Crystal	Symmetry	Case	Theory	Total magnetic moment per cell [μB]	Highest spin magnetic moment among all atomic sites [μB]
K2CaSnO4	P2/m	neutral Vac_{K} (site 2 of 2), 32-atom supercell	r²SCAN	1	0.139
KBa2O6I	R-3	neutral K_{Ba}, 30-atom supercell	r²SCAN	1	0.139